C3H10CuO8 (P-1) by r2SCAN+rVV10 -> mean Cu Bader volume 9.4 Å³, mean H Bader volume 2.4 Å³, mean C Bader volume 6.2 Å³, mean O Bader volume 15.7 Å³
Mg4Pd3As (magnesium palladium arsenide) (R-3m) by DFT-r2SCAN -> mean Mg Bader volume 5.7 Å³, mean Pd Bader volume 26.4 Å³, mean As Bader volume 30.3 Å³
Na2HgGeO4 (Pmn21) by DFT-r2SCAN -> mean Na Bader volume 8.8 Å³, mean Hg Bader volume 23.3 Å³, mean Ge Bader volume 8.2 Å³, mean O Bader volume 17.2 Å³
LiAgTe (lithium silver telluride) (F-43m) by DFT-r2SCAN -> mean Li Bader volume 4.2 Å³, mean Ag Bader volume 24.5 Å³, mean Te Bader volume 40.3 Å³
LaPt4Zn2Al intermetallic (R-3m) by DFT-r2SCAN -> mean La Bader volume 21.3 Å³, mean Pt Bader volume 22.6 Å³, mean Zn Bader volume 11.8 Å³, mean Al Bader volume 4.7 Å³
C8H14Cl2Cu2N4S2 (P21/c) by r2SCAN+rVV10 -> mean Cu Bader volume 13.6 Å³, mean C Bader volume 9.7 Å³, mean N Bader volume 14.9 Å³, mean H Bader volume 5.2 Å³, mean S Bader volume 27.1 Å³, mean Cl Bader volume 31.5 Å³
Mg6CuIn3 intermetallic (P21/m) by DFT-r2SCAN -> mean Mg Bader volume 9.4 Å³, mean Cu Bader volume 36.7 Å³, mean In Bader volume 42.4 Å³
Pt2Ga2Al intermetallic (P-3m1) by DFT-r2SCAN -> mean Pt Bader volume 24.1 Å³, mean Ga Bader volume 13.3 Å³, mean Al Bader volume 5.9 Å³
YHfGe4 (yttrium hafnium germanide) (Amm2) by DFT-r2SCAN -> mean Y Bader volume 15.4 Å³, mean Hf Bader volume 14.6 Å³, mean Ge Bader volume 21.8 Å³
YbCuAl (P-62m) by DFT-r2SCAN -> mean Yb Bader volume 16.5 Å³, mean Cu Bader volume 23.0 Å³, mean Al Bader volume 16.6 Å³
ScMg2Rh2 (Cmmm) by DFT-r2SCAN -> mean Sc Bader volume 9.8 Å³, mean Mg Bader volume 10.3 Å³, mean Rh Bader volume 29.6 Å³
LaYO3 (Ibca) by DFT-r2SCAN -> mean La Bader volume 19.5 Å³, mean Y Bader volume 13.4 Å³, mean O Bader volume 16.7 Å³
MnRuAl12 intermetallic (Amm2) by DFT-r2SCAN -> mean Mn Bader volume 29.2 Å³, mean Ru Bader volume 38.0 Å³, mean Al Bader volume 12.2 Å³
Y2Ag3SnSe6 (yttrium silver tin selenide) (C2/m) by DFT-r2SCAN -> mean Ag Bader volume 19.8 Å³, mean Y Bader volume 15.2 Å³, mean Sn Bader volume 20.6 Å³, mean Se Bader volume 29.4 Å³
TiNb6Mo3 intermetallic (P21/m) by DFT-r2SCAN -> mean Ti Bader volume 12.1 Å³, mean Nb Bader volume 17.1 Å³, mean Mo Bader volume 18.8 Å³
Ca2RhPt2 intermetallic (Immm) by DFT-r2SCAN -> mean Ca Bader volume 13.5 Å³, mean Rh Bader volume 24.6 Å³, mean Pt Bader volume 25.9 Å³
ordered BaMg2In1.5Ga0.5 (P-4m2) by DFT-r2SCAN -> mean Ba Bader volume 30.7 Å³, mean Mg Bader volume 10.5 Å³, mean In Bader volume 49.9 Å³, mean Ga Bader volume 37.7 Å³
HgZnNiF6 (mercury zinc nickel fluoride) (P-31c) by r2SCAN+U -> mean Hg Bader volume 18.3 Å³, mean Zn Bader volume 8.5 Å³, mean Ni Bader volume 8.7 Å³, mean F Bader volume 13.6 Å³
YIrP (yttrium iridium phosphide) (P213) by DFT-r2SCAN -> mean Y Bader volume 15.2 Å³, mean Ir Bader volume 24.8 Å³, mean P Bader volume 17.2 Å³
Pd5AgZn6 intermetallic (Cmmm) by DFT-r2SCAN -> mean Pd Bader volume 16.8 Å³, mean Ag Bader volume 16.4 Å³, mean Zn Bader volume 11.6 Å³
Sc2Ir3Al intermetallic (P63/mmc) by DFT-r2SCAN -> mean Sc Bader volume 10.6 Å³, mean Ir Bader volume 23.7 Å³, mean Al Bader volume 5.4 Å³
SrMgCd2F8 (strontium magnesium cadmium fluoride) (P2/m) by DFT-r2SCAN -> mean Sr Bader volume 17.2 Å³, mean Mg Bader volume 4.6 Å³, mean Cd Bader volume 14.7 Å³, mean F Bader volume 15.8 Å³
Hf2ON2 (P1) by DFT-r2SCAN -> mean Hf Bader volume 10.7 Å³, mean O Bader volume 12.9 Å³, mean N Bader volume 14.6 Å³
C14H14CdN4O4 (Iba2) by r2SCAN+rVV10 -> mean Cd Bader volume 15.6 Å³, mean C Bader volume 9.9 Å³, mean O Bader volume 14.5 Å³, mean N Bader volume 15.4 Å³, mean H Bader volume 5.2 Å³